Compound, Symmetry, Theory, Excess of the least direct gap over the band gap by HSE06 with spin-orbit coupling [eV], Narrowing of HSE06's band gap by spin-orbit coupling [eV]
Pb₂Tl₂O₃, "C2/c, #15", HSE06 with spin-orbit coupling, 0.23, 0.06
MgCu₂Te₂, "P3̄m1, #164", HSE06 with spin-orbit coupling, 0.96, 0.27